Computed values

According to hybrid DFT (HSE06), Ga4AlP3NSb (Cm) (remark: doubtful: the cell and its end members may not have kept one structure) has a mixing energy relative to Ga4AlP4Sb and Ga4AlN4Sb in the Imm2 structure of 53.99 meV/atom.

At the DFT (PBEsol) level, Ge4SnSSe4 (R3m) (remark: doubtful: it relaxed to a cell whose proportions differ from the given one's by over 8%; without LO-TO splitting) shows an ω_max(Γ) of 231 cm-1.

According to DFT (PBEsol), rhombohedral Ca2Pd3Au (R-3m) has an elastic tensor component C33 of 190.1 GPa, an elastic tensor component C44 of 40.00 GPa, a Poisson's ratio νH in the Hill approximation of 0.319, an isotropic aggregate VP of 4.370 km/s, a polycrystalline shear wave velocity of 2.255 km/s and a Debye temperature ΘD from the average sound velocity of 282.2 K.

At the PET-MAD-S 1.6 (machine-learned potential) level, orthorhombic In2GaAsBi2 (Imm2) shows a formation energy from the elements of -0.1 eV per atom.

According to optPBE-vdW, cubic Mg2YAg (F-43m) has a min. optical phonon freq. at Γ (imag. as negative) of 99.98 cm-1.

At the r2SCAN+D3(BJ) level, orthorhombic RbCa2Cl5 (Immm) shows a min. optical phonon freq. at Γ (imag. as negative) of 50.06 cm-1, a mean electronic dielectric constant ε∞ of 2.782 and a directionally averaged long-wavelength refractive index of 1.668.

At the hybrid DFT (HSE06) level, trigonal MgZn2Se2Te (P3m1) shows a calculated band gap Eg of 1.4 eV.

According to DFT (r2SCAN), orthorhombic LaSc2In2N5 (Imm2) has a formation energy from the elements of -1.1 eV per atom.

At the TASK level, rhombohedral ordered In0.2Al0.8P0.8As0.2 (R3m) (ε = +2% along [1-100], all other strain components zero) shows a calculated minimum vertical band gap of 3.123 eV.

At the HSEsol level, tetragonal PtPd2Li (P4/mmm) (remark: without LO-TO splitting) shows an ω_max(Γ) of 368 cm-1.

According to HISS, RuCu8 (I4/mmm) has a cell volume per atom of 12 Å³/atom.

At the rVV10 level, HBr phase III (P = 1 GPa) shows a calculated minimum vertical band gap of 4.163 eV.

According to PBE0, trigonal Cd2Hg4STe5 (P3m1) (ε = +1.5% along [1-100], all other strain components zero) (remark: doubtful) has a calculated band gap Eg of 0.4 eV.

According to DFT (LDA), orthorhombic SrCaCdAsSb (Cmc2_1) has a calculated band gap Eg of 0.4 eV.

According to DFT (r2SCAN), cubic Ba6HfO8 (Fm-3m) (P = 4 GPa) (remark: without LO-TO splitting) has an ω_max(Γ) of 571 cm-1.

At the hybrid DFT (HSE06) level, monoclinic Ti4PAsBiSb (P2/m) (under biaxial strain of +3% in the (001) plane) shows a calculated band gap Eg of 0.0 eV.

At the LDA (VWN) level, tetragonal GaP (P4_2/mnm) shows a calculated minimum vertical band gap of 1.228 eV. In experiments on GaP (sphalerite, F-43m), the smallest direct gap is 2.9 eV.

According to hybrid DFT (HSE06), quaternary Heusler MnCoNiSn (remark: without LO-TO splitting) has an ω_max(Γ) of 231 cm-1.

At the DFT (LDA) level, rhombohedral ordered Ca0.5Sr0.5F (R-3m) shows a formation energy from the elements of -3.2 eV per atom.

According to DFT (PBEsol), hexagonal Sn2PbSi (P-6m2) (-3% uniaxial strain parallel to [0001]) (remark: doubtful) has a density of states within about 0.2 eV of the Fermi energy of 0.207 states/eV per atom.

At the DFT (PBEsol) level, Cs3RbAu2P2 (Pm) (-1.5% biaxial strain in the (001) plane) (remark: doubtful) shows a mean electronic dielectric constant ε∞ of 7.472 and a directionally averaged long-wavelength refractive index of 2.733.

At the GW (G0W0@PBEsol) level, rhombohedral ordered Cs1.5Li1.5As (R-3m) shows a calculated minimum vertical band gap of 2.261 eV.

According to BLYP+D3, cubic Ca2Sn (-2% uniaxial strain parallel to [001]) has a calculated minimum vertical band gap of 1.184 eV. Measurements on unstrained Ca2Sn (Pnma) find a band gap of 0.9 eV (298 K, from conductivity slope or optical absorption edge, not stated which).

According to PET-OMAD-S (machine-learned potential), trigonal Hf2TiPt9 (P-3m1) (under biaxial strain of -2.25% in the (0001) plane) has an E_strained − E_unstrained of 24.77 meV/atom and an average in-plane stress (tensile positive) of -12.17 GPa.